- Rh growth on Rh(211) by thermal ALD, half-cycle A: Rh(CH$_{2}$CHCH$_{2}$)(CO)$_{2}$, half-cycle B: HCOOH, doses: 10 Pa for 2 s then 100 Pa for 10 s, with 5 s purges: a mean-field microkinetic model on rev-vdW-DF2 (worse than guessing on published processes) (remark: this model missed its lab check; every site acts as a step edge in the model; the precursor already loosens a ligand as it lands; the model has no sink for the precursor's carbon, so any that stays limits growth; self-limited growth) net Rh growth per cycle (400 °C) 7.9 atoms/nm²